Simulation summary

1. orthorhombic ZrSi$_{5}$Ge$_{6}$ (space group C222): HSE06 computed E$_{g}$ 0.9 eV
2. 3R-LaCuO$_{2}$, (11$\bar{2}$0) in-plane biaxial strain of +3%, no out-of-plane cell relaxation: PET-MAD-S 1.6+D3(BJ) (machine-learned potential) strain-induced change in total energy 23.88 meV atom⁻¹, mean biaxial stress (tension positive) 6.684 GPa
3. FeAu3F7 (space group Cmmm): r2SCAN magnetic moment per atom 0.4 μB/atom
4. rhombohedral HfNb$_{2}$WC$_{3}$ (space group R3m), 1.5 GPa: vdW-DF near-Fermi-level density of states (DOS, window half-width ≈ 0.2 eV) 0.435 states/eV per atom